First-principles data

Task: estimate the RPBE result for the H–B complex (H(i)–B(Ge)) in diamond-cubic Ge in Fd-3m (experimental lattice constants, q = 0, C_3v point group).
Answer: bond length B-H (at the defect, 64-site cell, one k-point) 1.284 Å